Simulation summary

MS0 predicts that Ge at the Sb position in Th3P4-type U$_{3}$Sb$_{4}$ (Ge doping level: 12.5%) (remark: doubtful: the moment doesn't fit the electron count, so bands are partly filled on this k-mesh) has a net spin magnetization integrated over the cell of 13.28 μB and a largest local magnetic moment (spin contribution) of 2.227 μB.

PBEsol predicts that Ca substituting for Zr in ZrS3 (P21/m) (1 in 8) has a net spin magnetization integrated over the cell of 1.999 μB and a largest local magnetic moment (spin contribution) of 0.206 μB.

r²SCAN gives Ni at the Pt position (next to 6 Pt and 6 Rh) in Rh$_{3}$Pt$_{5}$ (I4/mmm) (1 in every 20 substituted) (remark: doubtful) a net spin magnetization integrated over the cell of 13.83 μB.

PBEsol+D3 gives a neutral H interstitial in Ba4Bi2O (P21/m) (28-atom cell) (remark: doubtful) a net spin magnetization integrated over the cell of 0.149 μB and a largest local magnetic moment (spin contribution) of 0.031 μB.

r²SCAN predicts that a neutral H interstitial in Na2CaSnBr6 (R3) (30-atom cell) has a net spin magnetization integrated over the cell of 1 μB and a largest local magnetic moment (spin contribution) of 0.277 μB.

WC gives a neutral Te vacancy in BaSrTe2 (R-3m) (28-atom cell) (remark: doubtful: a missing or small moment may come from starting with too little spin, or none) a net spin magnetization integrated over the cell of 0.000 μB and a largest local magnetic moment (spin contribution) of 0.000 μB.

HSE06 gives Si at the P position in a sheet of CrPO$_{5}$ (1 in every 4 substituted) a net spin magnetization integrated over the cell of 3 μB.

BEEF-vdW predicts that a neutral Sr-on-Sn antisite in Sr$_{6}$Sn$_{2}$O (P2$_{1}$/c) (36-atom supercell) (remark: doubtful: the moment doesn't fit the electron count, so bands are partly filled on this k-mesh) has a net spin magnetization integrated over the cell of 3.5 μB and a largest local magnetic moment (spin contribution) of 0.225 μB.